Calculated properties

- indium zinc oxide (amorphous, 2 In per 1 Zn), O atom (bonded to 4 Zn; 3.96 Å from the defect) at interstitial H (charge +1; as a hydroxyl; nearest metals Zn at 2.4 Å, In at 2.6 Å, In at 2.7 Å, In at 2.7 Å and Zn at 3.0 Å): HSE06 on r2SCAN geometries (remark: such values missed their lab check; a learned potential made the glass; includes a lasting rearrangement of the glass) ¹⁷O quadrupolar coupling constant C_Q 3.39 MHz